[optB88-vdW//rev-vdW-DF2] atomic C adsorbed on Ir(211) precovered with 3.7 O per nm², 1.09 nm² cell (remark: the same calculation in rev-vdW-DF2 missed its lab check on clean surfaces): formation energy referenced to gas-phase CH4 and H2 = 1.93 eV, change in adsorption energy relative to the clean surface (positive = weaker binding) = 0.61 eV
[HSE] interstitial H near the interface of Al2O3 on Al0.25Ga0.75N(0001), 4.6 Å into the Al0.25Ga0.75N from interface 1, the Ga face, (0001), of Al0.25Ga0.75N against Al2O3, bonded to 1 N at charge +1, bonded to 1 Al + 2 Ga at charge -1, Fermi level at the VBM of Al0.25Ga0.75N, against H2 molecules (remark: one site in one model; its depth differs with its charge; not checked against measurements): formation energy for a defect charge of -1 = 4.96 eV
[r2SCAN+rVV10//rev-vdW-DF2] Mo(CH3C(CH2)(CH3)N) adsorbed on Si-terminated hexagonal MoSi2(10-11) (remark: the same calculation in rev-vdW-DF2 missed its lab check): ΔE_form (ref. Mo(s), CH4(g), NH3(g), H2(g)) = 2.88 eV
[HSE] missing oxygen atom in amorphous In-Zn oxide with an In-to-Zn atomic ratio of 5:1, mean over 3 sites with 4 In around the O site, Fermi level at the conduction band minimum, against ½O2 (remark: a learned potential made the glass; not checked against measurements; some of its traps are shallow in r2SCAN, and may ionise in a larger cell): energy of formation for charge state 0 = 3.25 eV
[HSE] Cl interstitial in 2:1:1 (In:Ga:Zn) amorphous In-Ga-Zn oxide, at a site where it rests at charge -1 as a chloride ion, with Cl bonded to Zn at 2.53 Å, Ga at 2.58 Å, In at 2.68 Å, Fermi level at the conduction band minimum, against ½Cl2 (remark: a learned potential made the glass; not checked against measurements; one site in one model): energy of formation for charge state -1 = -0.29 eV
[DD-PBE0] Cl on O's site in amorphous InGaZnO4, at an O site originally bonded to Ga at 1.83 Å, Ga at 1.85 Å, Zn at 1.96 Å, Fermi level at the conduction band minimum, against ½Cl2 and ½O2 (remark: a learned potential made the glass; not checked against measurements; one site in one model; the ion has left its site, so it's more like an interstitial near a neutral vacancy): energy of formation for charge state -1 = 3.15 eV
[rev-vdW-DF2] CCO* on Rh(211) (remark: this method missed its lab check): energy of formation from CH4(g), H2O(g) and H2(g) = 2.47 eV
[RPBE//rev-vdW-DF2] Mo(cyclo[CCHCHCHCH])(CO)2(NO) adsorbed on Mo(111) (remark: the same calculation in rev-vdW-DF2 missed its lab check): formation energy with Mo(s), CH4(g), H2O(g), NH3(g) and H2(g) as reference species = 10.58 eV
[RPBE//rev-vdW-DF2] CH2C(CH)OH* on Pt(111) (remark: the same calculation in rev-vdW-DF2 missed its lab check): energy of formation from CH4(g), H2O(g) and H2(g) = 4.23 eV
[GGA-PBEsol] the Cu adatom on fcc Cu(100), in a larger cell of 175 sites, ideal cut (remark: not checked against measurements): E_form vs. bulk = 0.72 eV
[rev-vdW-DF2] CCHCHCH(C)O* on Ru(10-11) (remark: this method missed its lab check): energy of formation from CH4(g), H2O(g) and H2(g) = 4.59 eV
[RPBE//rev-vdW-DF2] COOH on Al-terminated Al3Ta(110) (remark: the same calculation in rev-vdW-DF2 missed its lab check): energy of formation from H2O(g), CH4(g) and H2(g) = 1.79 eV
[RPBE//rev-vdW-DF2] MeCp adsorbed on Si-terminated ZrSi2(021) (axes c < a < b) (remark: the same calculation in rev-vdW-DF2 missed its lab check): formation energy referenced to gas-phase CH4 and H2 = 7.21 eV
[RPBE//rev-vdW-DF2] adsorbed Ta(HF)(NH) on ε-TaN(10-11) (N termination) (remark: the same calculation in rev-vdW-DF2 missed its lab check; some starts fell apart, so it may be short-lived): ΔE_form (ref. Ta(s), HF(g), NH3(g), H2(g)) = -0.40 eV
[HSE] N_O defect in a-In-Zn-O (In/Zn = 1/1), at an O site originally bonded to Zn at 1.93 Å, Zn at 1.95 Å, In at 2.05 Å, Zn at 2.18 Å, Fermi level at the conduction band minimum, against ½N2 and ½O2 (remark: a learned potential made the glass; not checked against measurements, and a related check on crystals missed; one site in one model): energy of formation for charge state +1 = 5.14 eV, energy of formation for charge state -1 = 4.35 eV
[optB88-vdW//rev-vdW-DF2] Ni(CO)2* on Al/Ni-terminated NiAl(110) (remark: the same calculation in rev-vdW-DF2 missed its lab check): ΔE_form (ref. Ni(s), CH4(g), H2O(g), H2(g)) = 2.86 eV